- Fe (space group Im-3m), Ni on Fe's site at the 1/2⟨111⟩ screw dislocation, Burgers vector 1/2⟨111⟩, line along ⟨111⟩, one defect per 7.4 Å of line: RPBE dNN(Ni) in the bulk 2.48 Å, q_Löwdin(Ni), bulk 0.30 e
- added Ni atom in a-Zn2SiO4, charge 0 e, most stable site in each amorphous cell, cell-averaged: r2SCAN (remark: this method missed its lab check; a learned potential made the glass; charge or spin leaves the guest in some cells) NN distance around Ni 1.84 Å
- InP (indium(III) phosphide) (space group F-43m, No. 216), Ni interstitial at the In-core 90° Shockley partial dislocation, Burgers vector 1/6⟨112⟩, line along ⟨110⟩, glide plane (111), core structure: glide set, with the double-period reconstruction, one defect per 16.7 Å of line: r2SCAN Ni nearest-neighbour distance at the dislocation core (q = +1) 2.22 Å, Löwdin atomic charge of Ni at the dislocation core (defect charge state +1) 0.58 e, Hirshfeld magnetic moment of Ni at the dislocation core in charge state +1 0.50 μ_B, distance from the dislocation core center to the most stable site, q = +1 1.9 Å, ΔV/V (Voronoi) of its most favorable site in the clean core (q = +1) 2.1 %
- SiC (silicon carbide) (space group F-43m, No. 216), Ni substituting for Si at the Si core of a 90° Shockley partial, Burgers vector 1/6⟨112⟩, line along ⟨110⟩, glide plane (111), core structure: glide set, with the double-period reconstruction, one defect per 12.3 Å of line: r2SCAN distance between nickel and its closest atom in the bulk, charge -1 1.98 Å, q_Löwdin(Ni), bulk, defect charge -1 1.12 e, m_Hirshfeld(Ni) in the bulk, q = -1 1.56 μ_B